Relaxed structures from a DFT study of In on B's site at the B core of the 30° Shockley partial in BAs (F-43m)

They can include metastable forms and reference structures, such as a clean host or a free molecule. Learned potentials proposed many of the starting structures, and made any amorphous part.

The defect in the dipole's cell (As288B287In, charge +2), relaxed in r2SCAN:
576
Lattice="18.0959 -16.6167 0.8433 17.1672 16.6167 -0.6945 0 0 13.5337" pbc="T T T"
As 10.552 7.945 -0.271
B 12.536 8.602 -0.158
B 24.255 8.641 -0.211
B 14.576 3.102 -0.059
As 14.525 5.174 -0.117
As 20.395 5.179 -0.096
B 16.481 5.863 -0.095
B 22.334 5.877 -0.139
As 16.464 7.937 -0.108
As 22.315 7.939 -0.149
B 18.419 8.624 -0.104
As 12.562 10.677 -0.128
As 18.428 10.697 -0.079
B 14.534 11.392 -0.084
B 20.378 11.384 -0.099
As 18.504 2.414 -0.022
B 20.44 3.11 -0.048
As 14.632 13.476 0.018
As 20.407 13.456 -0.041
B 16.584 14.171 0.024
As 16.657 -0.351 0.087
B 12.796 0.334 0.077
B 18.587 0.342 0.066
B 22.609 -2.408 0.236
As 10.902 -0.384 0.151
B 10.936 -2.469 0.256
As 24.702 -5.855 0.373
B 9.048 -5.299 0.402
As 9.05 -3.278 0.396
As 26.69 -3.023 0.404
As 7.087 -5.933 0.497
B 26.678 -5.134 0.465
B 5.178 -2.471 0.606
As 5.228 -0.369 0.74
B 28.731 -2.374 0.845
B 3.345 0.356 0.828
As 34.79 -0.349 0.981
B 32.875 0.364 1.035
As 3.548 2.439 1.01
B 5.551 3.114 1.083
As 28.869 -0.28 1.182
As 5.593 5.192 1.157
B 29.114 3.216 1.322
As 29.136 5.258 1.341
B 7.578 5.855 1.319
B 25.247 5.921 1.449
B 9.564 8.658 1.385
As 9.645 2.365 1.498
As 27.184 2.531 1.49
As 11.562 5.167 1.492
As 23.318 5.196 1.541
As 13.522 7.926 1.543
As 25.234 7.967 1.454
As 21.429 2.423 1.645
B 11.605 3.089 1.563
B 23.356 3.128 1.583
As 17.468 5.174 1.606
B 13.53 5.851 1.559
B 19.415 5.864 1.596
As 19.396 7.932 1.583
B 15.484 8.622 1.58
B 21.342 8.622 1.554
As 15.503 10.701 1.61
As 21.342 10.685 1.573
B 17.465 11.392 1.624
As 8.093 -0.561 1.745
As 25.399 -0.294 1.748
B 21.525 0.351 1.728
As 15.572 2.41 1.658
B 17.516 3.102 1.657
As 17.524 13.469 1.698
B 19.473 14.165 1.681
As 13.742 -0.359 1.803
As 19.591 -0.347 1.761
B 9.903 0.315 1.81
B 15.673 0.339 1.769
As 15.803 -14.159 1.869
B 17.757 -13.467 1.852
As 17.801 -11.394 1.914
B 19.762 -10.709 1.928
As 15.844 -5.872 1.937
B 17.79 -5.183 1.925
As 17.737 -3.111 1.876
B 13.831 -2.431 1.887
B 19.676 -2.42 1.874
B 13.915 -10.688 1.968
As 13.917 -8.626 1.984
As 19.777 -8.633 1.952
B 15.864 -7.94 1.951
B 21.741 -7.949 1.992
As 21.731 -5.87 1.972
B 11.941 -5.207 1.993
B 23.693 -5.173 2.031
As 11.907 -3.14 1.951
As 23.656 -3.093 1.957
B 25.615 -2.359 2.004
As 25.692 -8.662 2.135
B 10.019 -7.974 2.083
As 10.01 -5.925 2.087
B 8.069 -2.566 2.078
As 27.676 -5.858 2.2
B 6.117 -5.251 2.212
As 6.132 -3.199 2.248
B 27.168 0.573 2.182
B 29.665 -5.201 2.376
B 6.348 0.32 2.409
As 29.715 -3.111 2.5
B 31.723 -2.435 2.535
As 2.393 -0.357 2.505
B 0.476 0.356 2.557
As 31.911 -0.346 2.708
B 30.031 0.36 2.802
As 6.554 2.388 2.767
As 30.084 2.466 2.947
B 28.164 5.935 3.047
B 8.575 3.028 3.093
B 26.207 3.288 3.143
As 8.576 5.137 3.055
As 26.204 5.295 3.136
B 10.552 5.849 3.148
As 10.552 7.947 3.111
B 22.34 5.875 3.243
As 22.318 7.938 3.234
B 12.529 8.624 3.212
B 24.262 8.632 3.173
As 12.547 10.714 3.235
As 12.616 2.4 3.303
As 24.323 2.458 3.277
B 14.572 3.093 3.326
B 20.446 3.109 3.334
As 14.526 5.163 3.266
As 20.399 5.178 3.287
B 16.48 5.858 3.288
As 16.468 7.933 3.274
B 18.422 8.622 3.279
As 18.435 10.696 3.303
B 14.523 11.397 3.298
B 20.387 11.386 3.283
As 20.433 13.46 3.338
B 18.607 0.344 3.444
B 24.359 0.368 3.388
As 18.51 2.415 3.36
As 14.58 13.478 3.38
B 16.553 14.17 3.397
As 18.709 -14.17 3.533
As 16.673 -0.35 3.466
As 22.472 -0.336 3.455
B 12.737 0.332 3.481
B 14.852 -13.457 3.584
B 20.681 -13.473 3.552
As 14.882 -11.387 3.639
As 20.734 -11.4 3.62
B 16.831 -10.702 3.615
As 16.84 -8.63 3.638
B 18.794 -7.945 3.639
As 18.777 -5.872 3.624
B 14.863 -5.188 3.628
B 20.731 -5.185 3.643
As 14.816 -3.118 3.58
As 20.682 -3.112 3.584
B 10.922 -2.457 3.644
B 16.748 -2.422 3.552
B 22.632 -2.407 3.603
As 10.805 -0.391 3.556
B 22.709 -10.722 3.68
As 22.73 -8.638 3.699
B 12.94 -7.946 3.686
As 12.925 -5.884 3.674
As 10.998 -8.64 3.752
B 24.703 -7.952 3.793
As 24.707 -5.855 3.755
B 9.024 -5.233 3.792
B 26.684 -5.14 3.843
As 9.011 -3.167 3.789
As 26.698 -3.034 3.785
As 7.085 -5.928 3.882
B 5.215 -2.474 3.986
B 27.225 0.567 4.009
B 28.733 -2.39 4.139
As 5.346 -0.388 4.098
B 3.42 0.347 4.183
As 34.756 -0.351 4.384
As 28.984 -0.316 4.435
B 32.832 0.358 4.442
As 3.562 2.432 4.385
B 5.559 3.107 4.455
As 5.598 5.188 4.535
As 27.211 2.517 4.724
B 29.132 3.199 4.656
As 29.143 5.246 4.706
B 7.58 5.852 4.699
B 9.562 8.656 4.768
As 9.619 2.355 4.887
B 11.592 3.079 4.948
As 11.556 5.16 4.875
As 23.315 5.197 4.932
B 13.528 5.845 4.933
B 25.246 5.917 4.857
As 13.522 7.918 4.908
As 25.234 7.966 4.854
B 21.34 8.62 4.937
As 25.518 -0.281 5.01
As 15.575 2.411 5.04
As 21.425 2.423 5.035
B 17.518 3.103 5.039
B 23.351 3.131 4.972
As 17.468 5.174 4.989
B 19.414 5.864 4.978
As 19.394 7.932 4.967
B 15.484 8.619 4.958
As 15.505 10.697 4.983
As 21.339 10.682 4.959
B 17.468 11.39 5
B 19.481 14.164 5.048
B 15.684 0.34 5.14
B 21.506 0.35 5.133
As 17.53 13.467 5.059
B 17.748 -13.469 5.239
B 19.672 -2.421 5.247
As 13.76 -0.358 5.167
As 19.58 -0.348 5.16
B 9.795 0.302 5.247
As 15.79 -14.166 5.257
As 17.796 -11.396 5.298
B 13.916 -10.69 5.345
B 19.758 -10.709 5.312
As 19.776 -8.633 5.335
B 15.862 -7.942 5.333
As 15.843 -5.873 5.32
B 17.787 -5.184 5.306
As 11.911 -3.14 5.327
As 17.734 -3.113 5.253
As 23.664 -3.083 5.332
B 13.835 -2.431 5.265
As 13.918 -8.628 5.365
B 21.741 -7.947 5.375
As 21.732 -5.867 5.352
B 11.943 -5.208 5.371
B 23.698 -5.168 5.409
B 25.634 -2.348 5.369
As 25.691 -8.665 5.517
B 10.018 -7.973 5.455
As 10.012 -5.926 5.451
B 8.043 -2.56 5.547
As 27.671 -5.859 5.582
B 6.112 -5.255 5.6
As 6.117 -3.207 5.65
B 29.656 -5.198 5.754
As 29.693 -3.102 5.813
B 31.699 -2.431 5.914
As 8.034 -0.557 5.911
As 2.422 -0.358 5.861
B 6.233 0.337 5.85
B 0.504 0.356 5.917
As 31.809 -0.337 6.12
B 29.854 0.387 6.219
As 6.528 2.398 6.162
As 30.032 2.472 6.33
As 8.57 5.136 6.44
B 28.169 5.92 6.42
B 8.564 3.032 6.48
B 26.267 3.118 6.515
As 26.238 5.204 6.511
B 10.548 5.845 6.531
As 10.551 7.939 6.49
As 14.525 5.174 6.65
B 22.333 5.877 6.627
As 22.315 7.939 6.618
B 12.537 8.596 6.574
B 24.254 8.643 6.554
As 12.562 10.662 6.584
B 24.503 0.381 6.738
As 12.625 2.404 6.683
As 18.504 2.414 6.745
As 24.343 2.441 6.652
B 14.575 3.102 6.709
B 20.439 3.11 6.718
As 20.394 5.179 6.671
B 16.481 5.863 6.672
As 16.464 7.936 6.658
B 18.419 8.624 6.663
As 18.428 10.697 6.687
B 14.531 11.388 6.67
B 20.378 11.384 6.668
As 14.627 13.474 6.727
As 20.408 13.456 6.725
As 22.545 -0.337 6.813
B 12.796 0.334 6.844
B 18.587 0.342 6.832
B 16.583 14.167 6.755
As 18.718 -14.171 6.909
B 20.688 -13.477 6.929
B 16.748 -2.423 6.936
As 10.902 -0.383 6.919
As 16.657 -0.351 6.853
B 14.826 -13.467 6.969
As 14.871 -11.393 7.021
As 20.736 -11.404 6.999
B 16.824 -10.707 6.999
As 16.837 -8.634 7.02
B 18.79 -7.948 7.022
As 18.775 -5.874 7.005
B 14.859 -5.188 7.012
B 20.727 -5.186 7.021
As 14.813 -3.117 6.964
As 20.666 -3.11 6.951
B 10.936 -2.468 7.024
B 22.604 -2.412 6.96
B 22.71 -10.728 7.06
As 10.993 -8.642 7.131
As 22.728 -8.644 7.08
B 12.937 -7.949 7.068
As 12.92 -5.885 7.057
As 24.698 -5.86 7.136
B 24.7 -7.958 7.175
B 9.048 -5.297 7.169
B 26.671 -5.14 7.221
As 9.05 -3.277 7.165
As 26.669 -3.026 7.167
As 7.087 -5.931 7.264
B 5.179 -2.471 7.374
B 28.716 -2.382 7.477
As 5.229 -0.369 7.507
B 3.345 0.355 7.594
As 34.784 -0.353 7.737
B 32.865 0.358 7.792
As 3.546 2.436 7.777
B 5.55 3.111 7.849
As 5.59 5.188 7.923
As 28.862 -0.297 7.953
B 29.109 3.204 8.06
As 29.134 5.25 8.093
B 7.576 5.849 8.084
B 9.56 8.651 8.147
B 25.246 5.924 8.206
As 25.234 7.969 8.215
As 9.645 2.366 8.265
As 27.179 2.523 8.259
B 11.605 3.091 8.33
B 23.355 3.131 8.346
As 11.561 5.17 8.259
As 23.317 5.198 8.305
B 13.528 5.86 8.322
As 13.517 7.938 8.3
B 15.481 8.626 8.345
B 21.34 8.622 8.321
As 21.341 10.686 8.341
As 15.571 2.412 8.426
As 21.429 2.423 8.409
B 17.516 3.103 8.424
As 17.467 5.175 8.374
B 19.414 5.864 8.363
As 19.394 7.934 8.351
As 15.498 10.705 8.37
B 17.46 11.393 8.388
B 19.463 14.164 8.443
As 8.093 -0.561 8.514
As 19.592 -0.347 8.525
As 25.382 -0.297 8.517
B 15.673 0.341 8.537
B 21.525 0.351 8.492
As 17.508 13.47 8.453
As 15.799 -14.165 8.628
B 17.753 -13.471 8.614
As 17.739 -3.112 8.638
B 19.681 -2.421 8.63
As 13.743 -0.359 8.57
B 9.902 0.316 8.577
As 17.798 -11.398 8.679
B 13.913 -10.692 8.73
B 19.757 -10.714 8.693
As 13.917 -8.628 8.747
As 19.771 -8.639 8.717
B 15.863 -7.942 8.716
As 15.844 -5.873 8.702
As 21.716 -5.881 8.733
B 17.79 -5.184 8.689
As 11.909 -3.139 8.718
As 23.579 -3.105 8.68
B 13.833 -2.431 8.654
B 25.493 -2.378 8.704
B 10.019 -7.974 8.847
B 21.732 -7.959 8.756
B 11.942 -5.207 8.759
B 23.671 -5.189 8.787
B 8.068 -2.566 8.846
As 25.685 -8.671 8.901
As 10.011 -5.925 8.853
As 27.666 -5.867 8.954
B 6.116 -5.251 8.979
As 6.13 -3.198 9.017
As 29.849 -3.233 8.979
B 27.162 0.565 8.962
B 29.687 -5.27 9.087
B 6.346 0.32 9.177
B 31.769 -2.447 9.25
As 2.389 -0.358 9.269
B 0.47 0.352 9.319
As 31.91 -0.348 9.468
As 6.554 2.388 9.535
B 30.052 0.415 9.551
As 30.101 2.51 9.688
As 8.575 5.138 9.822
B 28.165 5.932 9.807
B 8.575 3.029 9.86
B 26.196 3.309 9.898
As 26.2 5.309 9.894
B 10.551 5.852 9.915
As 10.55 7.952 9.878
B 24.263 8.632 9.938
As 24.319 2.465 10.042
As 14.522 5.173 10.034
B 22.34 5.875 10.01
As 16.463 7.937 10.041
As 22.318 7.939 10.001
B 12.527 8.632 9.98
B 18.419 8.625 10.046
As 12.55 10.72 10
As 12.616 2.403 10.07
As 18.511 2.415 10.127
B 14.57 3.1 10.094
B 20.447 3.108 10.1
As 20.4 5.178 10.054
B 16.479 5.863 10.056
As 18.43 10.699 10.07
B 14.524 11.399 10.065
B 20.383 11.387 10.05
As 14.574 13.479 10.144
As 20.421 13.461 10.105
As 16.675 -0.35 10.233
As 22.467 -0.334 10.223
B 12.737 0.333 10.249
B 18.608 0.342 10.211
B 24.354 0.374 10.157
B 16.545 14.17 10.162
As 18.703 -14.174 10.298
B 20.675 -13.48 10.318
B 14.864 -13.44 10.344
As 14.82 -3.118 10.347
B 16.754 -2.423 10.319
As 10.806 -0.39 10.324
As 14.888 -11.376 10.403
As 20.727 -11.409 10.386
B 16.835 -10.697 10.381
B 22.698 -10.737 10.446
As 16.841 -8.627 10.404
B 18.793 -7.945 10.406
As 12.926 -5.883 10.44
As 18.775 -5.872 10.391
B 14.865 -5.188 10.395
B 20.728 -5.187 10.41
As 20.671 -3.112 10.35
B 10.923 -2.456 10.411
B 22.612 -2.407 10.365
As 22.712 -8.661 10.465
As 11 -8.641 10.515
B 12.942 -7.946 10.451
As 24.66 -5.915 10.519
As 26.327 -3.153 10.458
B 24.675 -7.99 10.559
As 7.085 -5.929 10.648
B 9.024 -5.234 10.558
B 26.608 -5.21 10.587
As 9.011 -3.168 10.556
B 5.207 -2.475 10.754
B 27.214 0.628 10.792
In 28.61 -2.383 10.906
As 5.343 -0.388 10.865
B 3.416 0.345 10.949
As 34.757 -0.351 11.15
B 32.835 0.357 11.208
As 3.56 2.431 11.152
B 5.557 3.106 11.222
As 29.05 -0.008 11.278
As 5.595 5.186 11.302
B 29.134 3.213 11.426
As 27.187 2.572 11.493
As 29.145 5.258 11.473
B 7.58 5.85 11.468
B 9.561 8.662 11.535
As 11.555 5.165 11.643
B 25.246 5.921 11.624
As 25.234 7.968 11.621
As 9.619 2.357 11.655
B 11.592 3.082 11.715
B 23.351 3.132 11.74
As 23.315 5.199 11.699
B 13.525 5.856 11.705
B 19.415 5.864 11.745
As 13.517 7.935 11.687
As 19.393 7.933 11.733
B 15.482 8.624 11.728
B 21.339 8.62 11.704
As 21.338 10.682 11.726
As 25.514 -0.277 11.779
As 15.575 2.413 11.806
As 21.425 2.423 11.803
B 17.518 3.104 11.806
As 17.468 5.175 11.755
As 15.501 10.702 11.755
B 17.463 11.392 11.771
As 17.514 13.469 11.836
B 19.469 14.164 11.82
As 13.76 -0.358 11.934
As 19.58 -0.348 11.929
B 15.684 0.341 11.906
B 21.505 0.349 11.903
As 15.788 -14.16 12.024
B 17.747 -13.469 12.006
As 17.738 -3.112 12.025
B 13.837 -2.431 12.031
B 19.678 -2.421 12.024
B 9.795 0.303 12.014
As 17.796 -11.394 12.066
B 13.921 -10.684 12.112
B 19.757 -10.711 12.079
As 13.92 -8.623 12.132
As 19.773 -8.634 12.103
B 21.736 -7.953 12.143
B 15.865 -7.939 12.101
As 15.845 -5.871 12.088
As 21.724 -5.872 12.124
B 11.944 -5.208 12.137
B 17.79 -5.184 12.075
As 11.912 -3.14 12.093
As 23.608 -3.083 12.128
B 25.546 -2.354 12.141
B 10.02 -7.976 12.221
As 10.013 -5.928 12.217
B 23.687 -5.175 12.181
As 25.687 -8.668 12.285
B 8.042 -2.56 12.313
As 27.664 -5.849 12.351
B 6.111 -5.256 12.367
As 6.115 -3.207 12.416
B 29.681 -5.234 12.561
As 2.42 -0.358 12.629
B 6.232 0.338 12.617
B 31.764 -2.428 12.735
As 8.033 -0.556 12.678
B 0.503 0.355 12.686
As 29.86 -3.183 12.867
As 31.828 -0.322 12.902
As 6.528 2.399 12.93
B 29.905 0.482 13.046
As 30.053 2.538 13.13
B 8.565 3.033 13.248
As 8.57 5.138 13.209
B 28.171 5.92 13.194
B 26.259 3.137 13.289
As 26.235 5.216 13.284
B 10.549 5.848 13.299
As 12.625 2.404 13.449
As 24.343 2.442 13.422
B 24.504 0.377 13.506
As 22.545 -0.337 13.587
As 18.716 -14.17 13.678
B 20.687 -13.476 13.696
B 14.842 -13.44 13.743
As 14.814 -3.117 13.732
As 20.67 -3.107 13.743
B 16.749 -2.423 13.705
As 14.882 -11.375 13.792
As 20.736 -11.402 13.767
B 16.832 -10.697 13.767
B 22.711 -10.726 13.828
As 16.841 -8.627 13.789
As 22.729 -8.641 13.849
B 12.939 -7.948 13.836
B 18.794 -7.943 13.791
As 12.92 -5.884 13.825
As 18.777 -5.87 13.776
B 14.86 -5.188 13.779
B 20.73 -5.183 13.797
As 10.994 -8.641 13.901
B 24.702 -7.954 13.944
